Computed values

compound & space group & case & functional & bulk resistivity at room temperature [μΩ-cm] \\
\hline
ScLaSe$_2$ & R$\bar{3}$m, rhombohedral & - & GGA-PBEsol & 24 \\
ZnHfTi$_2$ & I4/mmm, tetragonal & using the Ti$_2$NbZn cell parameters & GGA-PBEsol & 39 \\